AgSi2P3 (Cmc21), (100) surface
functional: r2SCAN
γ_surf: 0.5 J/m2

ErNbRuOs (F-43m, cubic)
functional: r2SCAN, with independent particles
film extinction coefficient at 365 nm: 3.40
film refractive index at 365 nm: 3.61

SrMg2Ga2N4 (P4/m, tetragonal)
functional: r2SCANh
volume per atom: 13 Å³/atom

Ra4Re6O19 (I23, cubic)
functional: r2SCAN, quasi-harmonic to first order
direction-averaged linear expansion coefficient αL(300 K) computed with the r2SCAN functional: 5.6 ×10⁻⁶ K⁻¹
mean αL (r²SCAN, 300–1000 K): 6.6 ×10⁻⁶ K⁻¹
r2SCAN-calculated mean Grüneisen constant at 300 K: 1.03
r2SCAN thermal pressure coefficient at 300 K: 2.26 MPa/K